Computed values

Ti₄MnSb₂ (space group I4/mcm, tetragonal) was studied in DFT (r2SCAN), where its mean atomic volume equals 19.1 Å³ per atom.